DFT results

step from cyclo[CH(O)CH2CHCHCHCH2CH2CH]* and O* (initial state) to cyclo[CH(O)CH2CHCHCHCHCH2CH]* and OH* (final state) on the Cu(111) facet
functional: RPBE//rev-vdW-DF2
activation barrier from the separately adsorbed reactants: 0.61 eV

the reaction TiF* + H* → Ti* + HF* on Si-terminated C49-TiSi2(021) (axes a < c < b)
functional: optB88-vdW//rev-vdW-DF2
remark: the same calculation in rev-vdW-DF2 missed its lab check; only an estimate, as no saddle converged
activation barrier from the separately adsorbed reactants: 2.92 eV

MoO2Cl2_ads + H_ads → MoO2Cl_ads + HCl_ads on Mo2N(001) (β phase, Mo/N-terminated)
functional: r2SCAN+rVV10//rev-vdW-DF2
remark: the same calculation in rev-vdW-DF2 missed its lab check; probably too high; only an estimate, as no saddle converged
activation barrier from the separately adsorbed reactants: 2.59 eV

elementary step MoO2Cl2* + B* → MoO2Cl* + BCl* on Mo(321)
functional: r2SCAN+rVV10//rev-vdW-DF2
remark: the same calculation in rev-vdW-DF2 missed its lab check; only an estimate, as no saddle converged
activation barrier from the separately adsorbed reactants: 1.34 eV

the reaction CH3C(O)CHC(CH2)O* + O* → CH2C(O)CHC(CH2)O* + OH* on Rh(111)
functional: optB88-vdW//rev-vdW-DF2
remark: the same calculation in rev-vdW-DF2 missed its lab check; the barrier may be too low, as DFT didn't follow the whole path
activation barrier from the separately adsorbed reactants: 0.88 eV

reaction Ru(acac)2(CO)2* + O* → Ru(acac)(CO)2* + CH3C(O)2CHC(CH3)O* on Ru(0001), acac: acetylacetonate
functional: rev-vdW-DF2
remark: this method missed its lab check; only an estimate, as no saddle converged
activation barrier from the separately adsorbed reactants: 0.97 eV

surface reaction C5H5* + O* → cyclo[CCHCHCHCH]* + OH* over Ni(111)
functional: rev-vdW-DF2
remark: this method missed its lab check
activation barrier from the separately adsorbed reactants: 1.54 eV

reaction Ir(cod)(Cp)* + O* → Ir(Cp)* + cyclo[CH(O)CH2CH2CHCHCH2CH2CH]* on Ir(211), cod: 1,5-cyclooctadiene
functional: RPBE//rev-vdW-DF2
remark: a much lower path may exist; only an estimate, as no saddle converged
activation barrier from the separately adsorbed reactants: 5.09 eV

the reaction Sc(CH3CH(CH2)CH3)Cp2* + H* → ScCp2* + CH3CH(CH3)CH3* on Al/Sc-terminated Al3Sc(111)
functional: rev-vdW-DF2
remark: this method missed its lab check; a pose with a barely broken bond is lower
activation barrier from the separately adsorbed reactants: 0.98 eV

reaction Co(Me-amd)* + H* → Co* + HMe-amd* on Al/Co-terminated CoAl(110), HMe-amd: N,N'-dimethylacetamidine, Me-amd: N,N'-dimethylacetamidinate
functional: optB88-vdW//rev-vdW-DF2
remark: the same calculation in rev-vdW-DF2 missed its lab check; the program warned about an electronic state
activation barrier from the separately adsorbed reactants: 1.41 eV

elementary step Al(CH3)2* + TiBr4* → Al(CH3)2Br* + TiBr3* on Al-terminated Al3Ti(110)
functional: optB88-vdW//rev-vdW-DF2
remark: the same calculation in rev-vdW-DF2 missed its lab check; the program warned about an electronic state; further bonds break past the saddle
activation barrier from the separately adsorbed reactants: 0.32 eV

reaction Ti(CH3CH(CH3)O)N* + H* → TiN* + CH3CH(CH3)OH* on N/Ti-terminated TiN(100)
functional: rev-vdW-DF2
remark: this method missed its lab check; the saddle is only one stage's, and another may be higher; DFT didn't follow the whole path
activation barrier from the separately adsorbed reactants: 1.81 eV